When a surface Ti atom (bonded to 8 Si, and to O and C of the adsorbate; 0.1 Å above the adsorbate-free surface's top heavy atom) beside reacted Co(CO)3(NO) (split into C3CoO3 (on Si and Ti), N (on Si and Ti) and O (on Si and Ti)) on clean C54-TiSi₂(001) (0.64 nm⁻² coverage) is calculated with RPBE ΔSCF on r2SCAN+rVV10 geometries (remark: its lab check passed, but had no case like this; the thin slab distorts; the surface is metastable, as it has a lower form; its calibration, in a metal, may not carry over; other products may be lower), the Ti 2p3/2 core-level binding energy relative to E_F (calibrated against one experimental peak) is 454.03 eV.